First-principles data

crystal	space group	method	computed band gap [eV]
Au₃HfS₄	#215	r²SCAN	0.00